First-principles data

| Compound | Space group | Case | Theory | Remark | Result |
|---|---|---|---|---|---|
| BaCuAs2 | Cmcm | on the lattice of BaPdAs2 | HSE | - | density of states within about 0.2 eV of the Fermi level 0.213 states/eV per atom |
| Zn4Si | I4/m | - | HISS | - | density of states within about 0.2 eV of the Fermi level 0.259 states/eV per atom |
| NbWTa2C4 | Cmmm | - | optB88-vdW | - | density of states within about 0.2 eV of the Fermi level 0.357 states/eV per atom |
| CuNiRhHf | Pmmm | biaxial ε∥ = -0.8%, (001) plane | HSE | - | density of states within about 0.2 eV of the Fermi level 0.205 states/eV per atom; mean Fermi velocity 3.655 10⁵ m/s; energy relative to the unstrained cell 1.536 meV/atom; mean in-plane stress, positive in tension -2.249 GPa |
| A15 IrNb3 | - | biaxial ε∥ = +0.5%, (001) plane | HSE | - | density of states within about 0.2 eV of the Fermi level 0.395 states/eV per atom; energy relative to the unstrained cell 1.381 meV/atom; mean in-plane stress, positive in tension 2.625 GPa |
| rock-salt zirconium monocarbide | - | biaxial ε∥ = +1.5%, (110) plane | HSE | - | density of states within about 0.2 eV of the Fermi level 0.105 states/eV per atom; energy relative to the unstrained cell 9.567 meV/atom; mean in-plane stress, positive in tension 7.711 GPa |
| PdKCs2Cl5F | Cm | - | optB86b-vdW | doubtful: the average over energy may be far from the value at the Fermi level itself, and can even change the other way | density of states within about 0.2 eV of the Fermi level 0.509 states/eV per atom |
| 211 MAX phase AlZr2C | - | - | r2SCAN+SOC | - | density of states within about 0.2 eV of the Fermi level 0.304 states/eV per atom |